Calculated properties

r2SCAN+rVV10 run on Si (110) on top of InSb (110) finished: work of separation = 1.67 J/m², shortest distance across = 2.53 Å, interface dipole = 0.836 eV
r2SCAN+rVV10 run on tetragonal MoO2 (101) on top of MgI2 (0001) (remark: this method failed a lab check: work of separation) finished: work of separation = 0.357 J/m²
r2SCAN+rVV10 run on Pm-3m RuAl(110) on Fm-3m YSb(100) finished: work of separation = 2.38 J/m², shortest distance across = 2.60 Å, contact potential = 0.728 eV
r2SCAN+rVV10 run on Fm-3m LiBr(100) on I-4 ZnAl2Se4(001), fit 2 finished: work of separation = 0.341 J/m², shortest distance across = 2.45 Å, interface dipole = -2.12 eV